First-principles data

According to RPBE//rev-vdW-DF2, the reaction Rh(MeCp)(chd)* → Rh(cyclo[C(CH2)CHCHCHCH])(chd)* + H* on Rh(111) precovered with 5.7 NH per nm² (1.57 nm² cell, chd: 1,3-cyclohexadiene) (remark: the barrier may be far too high, as the path may not begin at the reactant's lowest pose; the reactant is unbound in this method, so this means little) has an activation barrier from the adsorbed reactant of 2.05 eV.

At the rev-vdW-DF2 level, HI(ads) → H(ads) + I(ads) over Ru(0001) at 2.9 nm⁻² CH2CHCH2 precoverage (simulation cell of 1.02 nm² in the surface plane) (remark: this method missed its lab check on clean surfaces' barriers) shows an activation barrier from the adsorbed reactant of 0.19 eV and a reverse activation barrier from the separately adsorbed products of 2.51 eV.

At the optB88-vdW//rev-vdW-DF2 level, the reaction HI* → H* + I* on Mo(110) precovered with 1.1 PhMe per nm² (1.75 nm² cell) (remark: the same calculation in rev-vdW-DF2 missed its lab check on clean surfaces' barriers) shows an activation barrier from the adsorbed reactant of 0.05 eV and a reverse activation barrier from the separately adsorbed products of 2.59 eV.